First-principles data

[r2SCAN with HSE06 band edges] monoclinic LaTaO4 [P21/c], Mg on La's site, in the growth that favours it most (remark: further charges may be stable): formation energy for EF in the middle of the band gap = 1.01 eV
[r2SCAN with HSE06 band edges] Rh2O3(II)-type Ga2O3, Er-for-Ga substitution (Er_{Ga}), in the growth that favours it most (remark: further charges may be stable): formation energy for EF in the middle of the band gap = 1.73 eV
[r2SCAN+rVV10 with HSE06 band edges] Mg4ZnSe5 [R3m], Se-site vacancy (V_{Se}), site 3a at 0 0 0.75, in the growth that favours it most: formation energy for EF in the middle of the band gap = 2.42 eV
[r2SCAN with HSE06 band edges] Al2AsP [P-4m2], Ni on Al's site, in the growth that favours it most: formation energy for EF in the middle of the band gap = 1.86 eV